Computed values

Crystal, Symmetry, System, Functional, Remark, Result
"hydrogen-passivated (2×1) reconstruction of the germanium (001) surface, outside the reaction site", -, "reaction GaCl3(g) → GaCl2* + Cl* (dissociative adsorption) at the two atoms of one dimer (bare Ge and bare Ge), periodic surface cell, 2.56 nm²", RPBE//r2SCAN+rVV10, not checked against measurements, "E(product, best site found) − E(separated reactants) -1.21 eV"
a-InGaZnO4 model prepared by cooling at 3 K/ps, -, "Zn atom (bonded to 4 O; 3.66 Å from the defect) at an O vacancy holding one H (charge +1; as H on metal; the missing O was bonded to 1 Ga and 3 Zn; nearest metals Ga at 1.8 Å, Zn at 1.9 Å, Zn at 2.9 Å, Zn at 3.1 Å and Ga at 3.3 Å)", r2SCAN meta-GGA, such values missed their lab check; a learned potential made the glass; includes a lasting rearrangement of the glass, ⁶⁷Zn quadrupole coupling C_Q (eQV_zz/h) 10.8 MHz; EFG asymmetry parameter η 0.47
YAG (Y3Al5O12), "Ia-3d, #230", interstitial boron atom (B_i), HSE06 hybrid DFT, a lower state may be missing; the host's gap may be too narrow; this method missed its lab check, trap level E_t − E_v (3+/+) 4.61 eV; trap depth E_c − E_t (3+/+) 1.68 eV
bare TiN(100) versus amorphous Si3N4 with 4.3 NH2 and 4.3 NH per nm², -, "initial uptake of bis(cyclopentadienyl)ruthenium after the inhibitor trimethoxy(propyl)silane (100 Pa; a full layer wherever it stays), precursor at 10 Pa", transition-state theory on optB88-vdW//r2SCAN+rVV10 (no better than guessing on published processes), "r2SCAN+rVV10 missed its lab check on sticking probabilities; first steps on ideal surfaces, not a film's selectivity; one patch of a glass that a learned potential made; the limits are for a further step that takes 1 s or no time; the slab has a lower form; this approach missed its lab check on selectivity", lower end of the estimated range of log10 of the TiN(100) versus Si3N4 uptake-rate ratio at 250 °C 8.9; lower end of the estimated range of log10 of the TiN(100) versus Si3N4 uptake-rate ratio at 350 °C 7.7; upper limit of log10 of the uptake rate on TiN(100) over that on Si3N4 at 250 °C 12.5; upper limit of log10 of the uptake rate on TiN(100) over that on Si3N4 at 350 °C 10.7
"HfO2:Ba (Pca2₁, 3.12% cation-site substitution, 1.56% of O sites vacant for charge balance)", -, "(001) thin film, in-plane biaxial strain -2%, one Hf31BaO63 quasirandom supercell, homogeneous ferroelectric switching along the Pbcm path in which O²⁻ penetrates the cation planes", r2SCAN+rVV10, -, "mean anion displacement between the two polarization states, relative to the cations 0.653 Å; Z* of an anion averaged over its travel -2.00 e"
"iPrOH adsorbed on Ru(0001), with a quarter layer of O in hcp hollows (2×2)", -, 0.99 intact molecules per nm², vdW-DF2, not checked against measurements, adsorption energy (negative if bound) -0.95 eV
α-cristobalite SiO2(101) with 4.9 NH2 per nm², -, "band of the scissor of NH2 bonded to Si (4 modes per cell) at the reacting site after the step N-H* + HfCl4 → N-HfCl3* + HCl, 1.6 nm² cell", r2SCAN+rVV10, such values missed their lab check in r2SCAN+rVV10; one of several forms of this termination; the product may have lower forms, "ω_harm (intensity-weighted mean) 1584 cm^-1; harmonic freq. (deuterated, H → D) 1177 cm^-1"
"Si-site W at the commensurate tetragonal WSi2(110)/TiN(111) heterointerface, Ti-terminated on the TiN side", -, "interface supercell with 4:9 surface cells, twist 0.2°, TiN strain components 1.2% and 0.4%, 1 antisite atom per 0.71 nm²", RPBE, "not checked against measurements; an idealized interface, with no sites tried inside the TiN", "minimum segregation energy over all sites, relative to a substitutional site in bulk WSi2 (negative if bound) -2.32 eV"
gas-phase dissociative electron attachment e⁻ + Si(OMe)3(OAc) → Si(OMe)3 + OAc⁻, -, -, r2SCAN-D4//ωB97X-D3(BJ), not checked against measurements, thermodynamic threshold (T = 0 K) 2.04 eV
interstitial O at the Σ3 (112)[1-10] symmetric tilt grain boundary in fluorite CoSi2, -, one solute atom per 1.04 nm², DFT (PBEsol), not checked against measurements, "segregation energy for the energetically preferred site, interstitial solute in bulk CoSi2 as reference (negative = stable segregation) -1.46 eV"
"polar orthorhombic (Pca21) HfO2 with Al on 12.5% of the cation sites and compensating vacancies on 3.12% of the O sites, with the dopants clustered on neighbouring sites", -, "stress-free, Hf28Al4O62 cell, uniform polarization reversal through the tetragonal structure", HSE06 on r2SCAN+rVV10 geometries, the tetragonal structure is distorted, theoretical E_gap (at the transition state) 5.70 eV
O vacancy close to the o-Hf0.5Zr0.5O2(100)/a-Al2O3 heterointerface, -, "0.7 Å into the amorphous Al2O3 from interface 1, total charge 0, reaction: the O vacancy + H2 → 2 H on its cations", r2SCAN meta-GGA, one path at one site in one model; may include a change elsewhere in the stack; not checked against measurements, "final-state energy on the reaction path, measured from the unreacted neutral site and isolated H2 -1.32 eV"
tetragonal PbTiO3, "P4mm, #99", chromium incorporated on the titanium sublattice (CrTi), DD-RSH-CAM, a further charge may be stable; a charge may not be stable; this method missed its lab check, highest stable charge state 1 e
"Br atom transfer from adsorbed SiBr3N(CH3)2 to the Si-terminated TaSi2(10-12) surface, leaving SiBr2N(CH3)2*", -, -, harmonic transition-state theory on optB88-vdW//rev-vdW-DF2, the same calculation in rev-vdW-DF2 missed its lab check on barriers, "lg(k_fwd/s⁻¹) at 200 °C 7.4; lg(k_fwd/s⁻¹) at 300 °C 8.3; lg(k_fwd/s⁻¹) at 400 °C 8.8; log10 of the reverse rate constant in s⁻¹ at 300 °C, per site at unit coverages -3.8; log10 of the reaction probability per incident gas molecule at 300 °C -2.6"
amorphous In-Ga-Zn oxide (In:Ga:Zn = 4:2:3), -, "In atom (bonded to 6 O; 2.77 Å from the defect) at interstitial H (charge +1; as a hydroxyl; nearest metals In at 2.7 Å, Ga at 2.7 Å, In at 2.8 Å, In at 2.8 Å and Ga at 3.2 Å)", r2SCAN meta-GGA, "such values missed their lab check, which had only other elements; a learned potential made the glass", quadrupole coupling constant C_Q of ¹¹⁵In -204 MHz; EFG asymmetry parameter η 0.81
TiN, "Fm-3m, #225", "[011] step on the (100) surface, unreconstructed single-layer step, vicinal (5 -1 1) surface, terrace width 7.4 Å, second most stable edge termination in PBEsol at mid-range chemical potentials, lowest-coordinated atom Ti (CN 3), deficit of 0.5 N atoms per period relative to bulk and terraces", DFT (PBEsol), such dipoles came out smaller than the few measured ones, dipole moment per step-edge period μ_step (positive for a work function decrease) -0.177 D
Y3WB7, Cmcm, "r2SCAN structure, axes a < c < b", HSE06 hybrid DFT, -, G/A (ballistic) across (111) 0.112 ×10¹⁵ S/m²
isolated system of one neutral sodium atom and one neutral thallium atom, -, most stable electronic state found within the spin-unrestricted approach, scalar-relativistic r2SCAN, -, number of excess majority-spin electrons at a distance of 0.6 Å 0.00; number of excess majority-spin electrons at a distance of 0.7 Å 0.00; number of excess majority-spin electrons at a distance of 0.8 Å 0.00; number of excess majority-spin electrons at a distance of 0.9 Å 2; number of excess majority-spin electrons at a distance of 1.1 Å 2; number of excess majority-spin electrons at a distance of 1.2 Å 2
the reaction Rh(C2H4)2(acac)(g) + 14 HCOOH(g) → Rh(s) + 23 CO(g) + 29/2 H2(g) + 7 H2O(g), -, acac: acetylacetonate, ωB97M-V with measured sublimation enthalpies, this method missed its lab check, 298 K reaction enthalpy 14.62 eV
gas-phase reaction Zr(NMe2)4(thf) → Zr(NMe2)4 + THF, -, thf: tetrahydrofuran, PBE0-D3(BJ), not checked against measurements, "bond dissociation enthalpy, ΔH_298 46.6 kJ/mol; reaction entropy at 298 K and 1 bar 186 J/(mol K)"
gaseous WO2(NH2)2, -, -, PBE0-D3(BJ), -, r(W-O) between the central atom and the ligand 1.704 Å; r(W-N) between the central atom and the ligand 1.938 Å; intrinsic atomic orbital (IAO) charge of the central W atom 1.83 e; Bader charge of the central W atom 2.83 e
gaseous IrI(CO), -, name: carbonyliodoiridium, ωB97X-D3(BJ), a ground state's spin is unsure, Hirshfeld atomic charge of Ir 0.24 e; Hirshfeld atomic charge of I -0.24 e; Hirshfeld (stockholder) charge of bound CO 0.00 e; Hirshfeld ρ_s(Ir) 1.92; Hirshfeld ρ_s(I) 0.05; Hirshfeld spin population on the carbonyl ligand 0.03
GaN, -, "nitrogen vacancy (VN), lowest-energy configuration for each charge state", HSE06 hybrid DFT, not checked against measurements, "thermodynamic transition level ε(+1/0) relative to the valence band maximum at a hydrostatic volumetric strain of -1.5% 3.131 eV; Fermi level above E_V at which the stable charge state changes between +1 and 0, with -2% biaxial strain in the (001) plane 2.968 eV; Fermi level above E_V at which the stable charge state changes between +1 and 0, for the lowest-energy defect orientation at -1% strain under uniaxial stress along [100] 3.038 eV; Fermi level above E_V at which the stable charge state changes between +1 and 0, for the lowest-energy defect orientation at +1% strain under uniaxial stress along [100] 3.100 eV"
diamond cubic Si, Fd-3m, "N on Si's site next to interstitial C, charge -1, C1 symmetry, local vibrational mode: the highest of 5", RPBE at r2SCAN's lattice, -, "ω_harm (64-site cell, 1 k-point) 832 cm^-1"